the lanthanum nickel platinum silicide La2NiPt3Si4 in P-4m2, #115 was studied in PBEsol with spin–orbit coupling, where its plasma energy equals 3.9 eV, its root mean square Fermi speed equals 0.41 ×10⁶ m/s, its states of both spins at Fermi level equals 0.62 per eV per atom, its electron phonon coupling lambda equals 0.72, its transport electron phonon coupling equals 0.78 and its phonon energy below which half of the transport coupling lies equals 11 meV. C14 LuMg2 in P63/mmc was studied in r²SCAN, where its plasma energy (a) equals 4.0 eV and its plasma energy (c) equals 3.9 eV.